First-principles data

With vdW-DF2, we obtain for adsorbed MoCl5 on a bare β-Mo2N (001) surface (coverage 0.69 per nm², intact) (remark: the surface is metastable, as it has a lower form) a shortest Cl_ads–Mo_surf bond distance of 2.49 angstrom.
Calculations on atomic Cl adsorbed on Mo(110), with half a layer of O in threefold hollows (2×1) (coverage 0.89 per nm²) with vdW-DF2 yield a shortest Cl_ads–Mo_surf bond distance of 2.55 angstrom.